Calculated properties

- Mg5Cd3S8 (space group Cmm2): TPSS (remark: doubtful: it includes the strain energy of another functional's geometry) energy relative to the P-4 order 1.767 meV/atom